[DFT (r2SCAN)] In₄Rh(001) slab [No. 123], 12.0 Å thick (remark: doubtful): density of states within about 0.2 eV of the Fermi level = 0.438 states/eV per atom
[DFT (r2SCAN)] AlTa₂(101) slab [No. 140], 9.9 Å thick: density of states within about 0.2 eV of the Fermi level = 0.780 states/eV per atom
[hybrid DFT (HSE06)] Ag₅MgSc₄(101) slab [No. 123], 9.8 Å thick: density of states within about 0.2 eV of the Fermi level = 0.569 states/eV per atom
[hybrid DFT (HSE06)] CrW₈(110) slab [No. 139], 13.2 Å thick: density of states within about 0.2 eV of the Fermi level = 0.498 states/eV per atom
[DFT (r2SCAN)] NiPt₂Ru₃(112̄0) slab [No. 156], 6.8 Å thick: density of states within about 0.2 eV of the Fermi level = 1.386 states/eV per atom
[DFT (PBEsol)] InRh₃ [No. 139]: density of states within about 0.2 eV of the Fermi level = 1.045 states/eV per atom, mean Fermi velocity = 1.921 10⁵ m/s
[hybrid DFT (HSE06)] Al₂CoNi₂Ti, film, in (010) orientation,, ca. 12 Å thick, in the ordered crystal's own setting: density of states within about 0.2 eV of the Fermi level = 0.285 states/eV per atom
[EV93] HfNb4N5 [I4/m], (100) surface, 10.5 Å film: density of states within about 0.2 eV of the Fermi level = 0.384 states/eV per atom
[HISS] Sc4Rh2Ga [R-3m], (0001) surface, 14.5 Å film: density of states within about 0.2 eV of the Fermi level = 0.347 states/eV per atom
[DFT (r2SCAN)] half-Heusler MgPdSb(110) slab, 15.5 Å thick (remark: doubtful): density of states within about 0.2 eV of the Fermi level = 0.411 states/eV per atom
[hybrid DFT (HSE06)] MnNi₅Pt₄(101) slab [No. 83], 9.2 Å thick: density of states within about 0.2 eV of the Fermi level = 0.265 states/eV per atom, spin polarisation near the Fermi level = -17.58 %
[r2SCAN+rVV10] AuPtW(101) slab [No. 129], 8.1 Å thick: density of states within about 0.2 eV of the Fermi level = 0.603 states/eV per atom
[DFT (r2SCAN)] Au₂Zr, film, in (110) orientation,, ~10 Å thick: density of states within about 0.2 eV of the Fermi level = 0.416 states/eV per atom
[DFT (PBEsol)] Al₂NiRh, film, in (110) orientation,, ~12 Å thick: density of states within about 0.2 eV of the Fermi level = 0.515 states/eV per atom
[TM] GeLaNi₂Sb [No. 129]: density of states within about 0.2 eV of the Fermi level = 0.480 states/eV per atom
[DFT (r2SCAN)] CRhTi₂(112̄0) slab [No. 166], 8.9 Å thick: density of states within about 0.2 eV of the Fermi level = 0.641 states/eV per atom
[rev-vdW-DF2] 1T-chromium ditelluride [No. 164]: density of states within about 0.2 eV of the Fermi level = 0.516 states/eV per atom, mean Fermi velocity = 5.150 10⁵ m/s, spin polarisation near the Fermi level = 48.74 %, largest spin moment on one atom = 2.663 μB
[optB88-vdW] YPd2Ge2 [I4/mmm], (100) surface, 8.4 Å film: density of states within about 0.2 eV of the Fermi level = 0.605 states/eV per atom
[DFT (PBEsol)] Fe2Zr3Si4 [C2/m], (010) surface, 7.8 Å film: density of states within about 0.2 eV of the Fermi level = 0.699 states/eV per atom, spin polarisation near the Fermi level = -16.52 %, largest spin moment on one atom = 1.885 μB
[DFT (PBEsol)] TaPd8 [I4/mmm], (100) surface, 4.1 Å film: density of states within about 0.2 eV of the Fermi level = 1.316 states/eV per atom
[DFT (PBEsol)] Al₃Co₂Hf₃Rh(101̄0) slab [No. 189], 5.9 Å thick (remark: doubtful): density of states within about 0.2 eV of the Fermi level = 0.989 states/eV per atom
[hybrid DFT (HSE06)] Cu₃In [No. 139]: density of states within about 0.2 eV of the Fermi level = 0.219 states/eV per atom
[DFT (PBEsol)] Ni₃Sn₂Zr₂(112̄0) slab [No. 160], 6.5 Å thick: density of states within about 0.2 eV of the Fermi level = 0.953 states/eV per atom
[DFT-LDA] VS (vanadium monosulfide) [No. 187], (112̄0) facet, 6.2 Å thick: density of states within about 0.2 eV of the Fermi level = 0.743 states/eV per atom, spin polarisation near the Fermi level = 13.38 %, largest spin moment on one atom = 1.726 μB